First-principles data

1. ScHf$_3$N in Pmn2$_1$, no. 31, dilute limit of Y doping: DFT (r2SCAN) heat of solution of Y 0.53 eV, heat of solution of Y at saturation 0.53 eV, change of volume by one atom of Y 5.5 Å³
2. LiTaTeO$_6$ in R3, no. 146, (11$\bar{2}$3) face: r2SCAN+rVV10 (remark: may be polar) surface energy 1.64 J/m²
3. VMnSb$_2$ in P$\bar{3}$m1, no. 164: DFT (r2SCAN) bulk modulus 73 GPa
4. HfTi$_5$C$_4$ in C2/m, no. 12, interstitial Al: DFT (r2SCAN) binding energy of one added Al atom -2.65 eV, voltage for one added Al atom -0.88 V, volume that one added Al atom takes up 16.5 Å³, change of the cell's net moment with one Al atom added 0.00 μB